According to hybrid DFT (HSE06), an O vacancy plus added NH near the interface between amorphous Al2O3 and the amorphous InGaZnO4 beneath it (6.4 Å into the a-InGaZnO4 from interface 1) (remark: one site in one model; the passivant doesn't stay bonded at the defect; its depth differs with its charge; this method missed its lab check) has an a_iso (14N, atom with the most spin, q = +5) of 10.3 MHz.